First-principles data

Task: estimate the HSE06 hybrid DFT result for phosphorus occupying the nitrogen site at the boundary between the In<sub>0.25</sub>Ga<sub>0.75</sub>N layer and the underlying GaN(0001) (impurity sheet density 2.85×10¹⁴ cm⁻²).
Answer: dopant energy at the interface relative to that in bulk GaN -0.40 eV, dopant energy at the interface relative to that in bulk In<sub>0.25</sub>Ga<sub>0.75</sub>N -0.13 eV, E(dopant in In<sub>0.25</sub>Ga<sub>0.75</sub>N) − E(dopant in GaN) -0.26 eV and shift in band alignment of In<sub>0.25</sub>Ga<sub>0.75</sub>N with respect to GaN -0.15 eV

Q: What does r2SCAN meta-GGA give for largely disordered Sc on amorphous HfO2 with 7 O/nm² between them (remark: a learned potential made the glass; this method failed its lab check)?
A: The effective work function is 3.326 eV.

Q: What does r²SCAN+rVV10 with HSE06 band edges give for InGaO<sub>3</sub> (11-20) on a Cu<sub>2</sub>ZnGeTe<sub>4</sub> (100) substrate?
A: The valence band offset ΔE<sub>v</sub> (positive if lower in Cu<sub>2</sub>ZnGeTe<sub>4</sub>) is -2.75 eV and the conduction band offset ΔE<sub>c</sub> (positive if lower in Cu<sub>2</sub>ZnGeTe<sub>4</sub>) is 0.16 eV.

Task: estimate the HSE06 hybrid DFT result for Mg substituting for Ge or Si at the interface of Ge grown on Si<sub>0.25</sub>Ge<sub>0.75</sub>(001) (impurity sheet density 1.59×10¹⁴ cm⁻²) (remark: the alloy is an ordered stand-in).
Answer: energy for Si-site substitution in the Si<sub>0.25</sub>Ge<sub>0.75</sub> interior with respect to the main interfacial site 0.18 eV, E(Ge site, 1st atomic layer of Ge) − E(main interface site) 0.01 eV, solute energy relative to the main interface site (Ge site, second atomic layer on the Ge side) 0.00 eV and ΔE vs. main interface site (Ge site, Ge interior) -0.03 eV

Task: estimate the HSE06 + SOC result for the interface of ZnSe with Zn<sub>0.4375</sub>Mg<sub>0.5625</sub>S<sub>0.5625</sub>Te<sub>0.4375</sub> grown on ZnSe(001).
Answer: conduction band offset ΔE<sub>c</sub> (positive if lower in ZnSe) 0.491 eV, valence band offset ΔE<sub>v</sub> (positive if lower in Zn<sub>0.4375</sub>Mg<sub>0.5625</sub>S<sub>0.5625</sub>Te<sub>0.4375</sub>) -0.530 eV, calculated band gap of ZnSe 2.323 eV and calculated band gap of Zn<sub>0.4375</sub>Mg<sub>0.5625</sub>S<sub>0.5625</sub>Te<sub>0.4375</sub> 2.284 eV

Q: What does r2SCAN meta-GGA give for Al in place of Si at the interface of PdSi(001) on Si(111) (1.3×10¹⁴ per cm²) (remark: an idealized interface; this method failed its lab check)?
A: The energy for Si-site substitution in the PdSi interior with respect to the main interfacial site is 0.14 eV.

Task: estimate the r²SCAN with HSE06 band edges result for AlCo in contact with HfO<sub>2</sub> (remark: a learned potential made the glass; doubtful).
Answer: φ<sub>Bp</sub> 4.121 eV

Task: estimate the r²SCAN+rVV10 with HSE06 band edges result for Si (100) on a Sm<sub>2</sub>O<sub>2</sub>S (01-11) substrate (remark: 4f levels left out).
Answer: valence band offset ΔE<sub>v</sub> (positive if lower in Sm<sub>2</sub>O<sub>2</sub>S) 2.29 eV and conduction band offset ΔE<sub>c</sub> (positive if lower in Sm<sub>2</sub>O<sub>2</sub>S) -0.53 eV

Q: What does r²SCAN with HSE06 band edges give for ScPt3 on Ga2AsP(001) (remark: this method failed its lab check)?
A: The φ<sub>Bn</sub> is 0.64 eV and the φ<sub>Bp</sub> is 1.17 eV.

Task: estimate the r²SCAN+rVV10 result for the CdBr<sub>2</sub> (0001) [4H polytype]/KCl (110) interface.
Answer: work per unit area to separate the interface into two free surfaces 0.16 J m-2, shortest interatomic distance across the interface 3.37 Å and interface dipole potential step ΔV -0.08 eV

Task: estimate the r²SCAN+rVV10 result for the zircon-type ZrSiO<sub>4</sub> (101)/Ir (111) interface.
Answer: film–substrate separation 2.28 Å

Q: What does r²SCAN+rVV10 give for the ε-GaSe (0001)/CsO (010) interface?
A: The work per unit area to separate the interface into two free surfaces is 0.29 J m-2, the shortest interatomic distance across the interface is 3.11 Å and the interface dipole potential step ΔV is 1.28 eV.

Task: estimate the r²SCAN+rVV10 result for the Ga<sub>3</sub>PO<sub>7</sub> (11-20)/Si (111) interface.
Answer: shortest interatomic distance across the interface 1.62 Å

Q: What does HSE06 + SOC give for In0.8125Ga0.1875Sb/In0.9375Al0.0625Sb on InSb(001) (remark: a layer has next to no gap)?
A: The conduction band offset ΔE<sub>c</sub> (positive if lower in In<sub>0.8125</sub>Ga<sub>0.1875</sub>Sb) is 0.126 eV, the valence band offset ΔE<sub>v</sub> (positive if lower in In<sub>0.9375</sub>Al<sub>0.0625</sub>Sb) is 0.068 eV, the calculated band gap of In<sub>0.8125</sub>Ga<sub>0.1875</sub>Sb is -0.034 eV and the calculated band gap of In<sub>0.9375</sub>Al<sub>0.0625</sub>Sb is 0.160 eV.

Task: estimate the r²SCAN+rVV10 with HSE06 band edges result for 1L-GaS/1L-WSi<sub>2</sub>N<sub>4</sub> (remark: this method failed a lab check: barrier for holes).
Answer: valence band offset ΔE<sub>v</sub> (positive if lower in GaS) 1.126 eV

Q: What does r²SCAN+rVV10 give for the Mg<sub>2</sub>SiO<sub>4</sub> (100)/SrGa<sub>4</sub>O<sub>7</sub> (100) interface?
A: The work per unit area to separate the interface into two free surfaces is 2.31 J m-2, the shortest interatomic distance across the interface is 1.83 Å and the interface dipole potential step ΔV is -1.72 eV.

Q: What does r2SCAN meta-GGA give for TaAl<sub>3</sub> deposited on c-BN (001)?
A: The interfacial energy γ is 3.23 J m-2.

Task: estimate the r2SCAN meta-GGA result for NiZn deposited on Si (110).
Answer: interfacial energy γ 0.05 J m-2

Task: estimate the r²SCAN+rVV10 with dielectric-dependent hybrid r²SCAN band edges result for F-43m GaSb(110) on F-43m AlSb(110).
Answer: valence band offset ΔE<sub>v</sub> (positive if lower in AlSb) 0.54 eV
In the lab, the interface of GaSb with AlSb shows a valence band offset of 0.4 eV (GaSb's edge is the higher, superlattice).

Task: estimate the r²SCAN+rVV10 with HSE06 band edges result for TiSi<sub>2</sub> (021) (Cmcm)/cubic ZnS (110) (remark: this method failed a lab check: a barrier's change between two metals on one substrate).
Answer: φ<sub>Bn</sub> 1.14 eV and φ<sub>Bp</sub> 2.27 eV

Task: estimate the r²SCAN+rVV10 result for the MgPd (110)/P<sub>2</sub>O<sub>5</sub> (100) interface (remark: this method failed a lab check: work of separation).
Answer: work per unit area to separate the interface into two free surfaces 0.22 J m-2

Q: What does r2SCAN meta-GGA give for Zr<sub>5</sub>Ge<sub>3</sub> deposited on SiGe (001)?
A: The interfacial energy γ is 0.75 J m-2.

Q: What does r²SCAN with HSE06 band edges give for VB<sub>2</sub> deposited on SiGe (001) (remark: this method failed its lab check)?
A: The φ<sub>Bn</sub> is 0.63 eV and the φ<sub>Bp</sub> is 0.40 eV.

Task: estimate the r²SCAN+rVV10 result for the zircon-type YPO<sub>4</sub> (100)/In (101) interface.
Answer: film–substrate separation 2.42 Å

Q: What does r2SCAN meta-GGA give for crystalline Ti<sub>3</sub>MoN<sub>4</sub> in contact with ZrO<sub>2</sub>, with 4.5 interfacial O atoms per nm² (remark: a learned potential made the glass)?
A: The Φ<sub>m</sub> of the separated electrode is 6.049 eV.

Task: estimate the r2SCAN meta-GGA result for Ti2In5 on Si(001).
Answer: interfacial energy γ 0.94 J m-2

Q: What does r²SCAN+rVV10 with HSE06 band edges give for 1L-WSeTe/1L-W<sub>0.75</sub>Mo<sub>0.25</sub>S<sub>2</sub> (remark: this method failed a lab check: barrier for holes)?
A: The valence band offset ΔE<sub>v</sub> (positive if lower in WSeTe) is -1.254 eV.

Task: estimate the r2SCAN meta-GGA result for Sn_Si at the TiSi(111)/Si(001) interface (impurity sheet density 1.12×10¹⁴ cm⁻²) (remark: an idealized interface; this method failed its lab check).
Answer: ΔE vs. main interface site (Si site, Si interior) 0.54 eV, relative energy (Si site in the 7th atomic layer of Si vs. main interface site) 0.47 eV, energy for Si-site substitution in the third atomic layer of Si with respect to the main interfacial site 0.29 eV, solute energy relative to the main interface site (Si site, second atomic layer on the Si side) 0.05 eV, E(Si site, 1st atomic layer of Si) − E(main interface site) 0.00 eV and energy for Si-site substitution in the TiSi interior with respect to the main interfacial site 1.79 eV

Task: estimate the HSE06 hybrid DFT result for Te_Ge at the NiGe(101)/Ge(111) interface (impurity sheet density 1.79×10¹⁴ cm⁻²) (remark: a coarse k-mesh; an idealized interface; the same calculation in r2SCAN failed its lab check).
Answer: electron Schottky barrier height shift, doped minus undoped -0.07 eV

Q: What does r²SCAN+rVV10 with HSE06 band edges give for Mg<sub>2</sub>NF (101) on a V<sub>2</sub>Se<sub>9</sub> (110) substrate?
A: The valence band offset ΔE<sub>v</sub> (positive if lower in V<sub>2</sub>Se<sub>9</sub>) is -0.73 eV and the conduction band offset ΔE<sub>c</sub> (positive if lower in V<sub>2</sub>Se<sub>9</sub>) is 1.41 eV.

Q: What does r²SCAN+rVV10 with HSE06 band edges give for I41/amd Mg2NF(001) on Pa-3 RuTe2(100)?
A: The valence band offset ΔE<sub>v</sub> (positive if lower in RuTe<sub>2</sub>) is 0.18 eV and the conduction band offset ΔE<sub>c</sub> (positive if lower in RuTe<sub>2</sub>) is 3.15 eV.

Task: estimate the r²SCAN with HSE06 band edges result for CrY in contact with ZrO<sub>2</sub> (remark: a learned potential made the glass; doubtful).
Answer: φ<sub>Bp</sub> 4.341 eV